At the ωB97M-V/SMD//B3LYP-D4 level, the first transition state in the aqueous cleavage of the Si-F bond of Si(OH)3-F by acid hydrolysis with H3O⁺ (1 further explicit water, etchant at 1 mol/L, associative path; at this point: Si-O forms) shows a WBI of the Si–F bond to the leaving group of 0.60, an IAO net charge q(Si) of the central atom of 2.00 e, a partial charge on the leaving fluorine from intrinsic atomic orbital analysis of -0.60 e and a WBI(Si–O, forming) of 0.14.